{"compound": "amorphous HfO2 with 6.7 OH per nm²", "system": "reaction O-H* + SiH3Cl → O-SiH3* + HCl, 1.19 nm² cell, gas at 10 Pa", "method": "transition-state theory on HSE06-D3(BJ)//r²SCAN+rVV10", "remark": "not checked against measurements; one patch of a glass that a learned potential made; other bonds change too", "−kB d ln k_des/d(1/T) of the gaseous product at 250 °C [eV]": 0.31, "base-10 logarithm of the product desorption rate constant in s⁻¹ at 250 °C": 12.2}